Computed values

[DFT-r2SCAN] BaPt3P (P4mm), at the lattice parameters of SrPt3P: product of resistivity and electron mean free path along the c direction = 11.85 10⁻¹⁶ Ω m²
[DFT-r2SCAN] Ta2NbMo3 (R-3m), on the lattice of Hf2NbMo3: product of resistivity and electron mean free path along the c direction = 13.51 10⁻¹⁶ Ω m²
[DFT-PBEsol] Ta2Se (P4/nmm): product of resistivity and electron mean free path along the c direction = 25.22 10⁻¹⁶ Ω m²
[DFT-r2SCAN] TiPdAl (P63/mmc): product of resistivity and electron mean free path along the c direction = 4.925 10⁻¹⁶ Ω m²